Computed values

[GGA-PBE] hexagonal Ce2GeSi3 [P-6m2, #187]: ΔHf = -0.61 eV atom⁻¹
[GGA-PBEsol] tetragonal HfScN2 [I41/amd, #141]: ΔHf = -2.06 eV atom⁻¹
[r2SCAN+rVV10] tetragonal BiSr2 [I4/mmm, #139]: ΔHf = -0.95 eV atom⁻¹
[r2SCAN+rVV10] rhombohedral Th2ZnBaN4 [R-3m, #166]: ΔHf = -1.04 eV atom⁻¹
[r2SCAN+rVV10] tetragonal Cu2Pt4IrRh2 [I4mm, #107]: ΔHf = -0.09 eV atom⁻¹
[r²SCAN] SrCd [Pm-3m]: ΔHf = -0.34 eV atom⁻¹
[r²SCAN] orthorhombic Ga2ZnO4 [Imma, #74]: ΔHf = -1.96 eV atom⁻¹
[r2SCAN+rVV10] monoclinic Nb2O3Br3 [C2, #5]: ΔHf = -2.00 eV atom⁻¹
[GGA-PBE] C14 Ru2Y: ΔHf = -0.30 eV atom⁻¹
[rev-vdW-DF2] PbFCl-type SrIF: ΔHf = -2.97 eV atom⁻¹
[r²SCAN] hexagonal Zr5C3S [P63mc, #186]: ΔHf = -1.16 eV atom⁻¹
[r2SCAN+rVV10] tetragonal Cs2Br5F [P4mm, #99]: ΔHf = -1.24 eV atom⁻¹
[r2SCAN+rVV10] tetragonal BiBaI [I4/mmm, #139]: ΔHf = -1.50 eV atom⁻¹
[r²SCAN] orthorhombic VScB4 [Immm, #71]: ΔHf = -0.85 eV atom⁻¹
[r²SCAN] rhombohedral K7SbS6 [R3, #146]: ΔHf = -1.10 eV atom⁻¹
[r²SCAN] monoclinic AlScO3 [C2/m, #12]: ΔHf = -3.55 eV atom⁻¹